| Compound | Case | Method | Remark | Fermi level, counted upwards from the conduction band minimum, at which the ion takes two electrons and parts into a neutral O vacancy and a distant ion (charge +1) [eV] |
|---|---|---|---|---|
| F occupying the oxygen site in a-InGaZnO$_{4}$ | original O-site coordination: 1 Ga + 2 In at 1.82, 2.10 and 2.11 Å, respectively | HSE06 (relaxed in HSE06) | a learned potential made the glass; not checked against measurements; one site in one model | 0.57 |